DFT results

HSE06 run on Cd₄TeSe₃ (space group Pmm2), interstitial hydrogen atom (Hᵢ) finished: E(+/0) - E_VBM = 1.27 eV, E_CBM - E(+/0) = 0.01 eV
HSE06 run on SnCuTb₃S₇ (space group P6₃), sulfur vacancy (VS), site 6c at 0.08 0.56 0.26 (remark: further charges may be stable; 4f levels left out) finished: E(2+/0) - E_VBM = 0.86 eV, E_CBM - E(2+/0) = 1.70 eV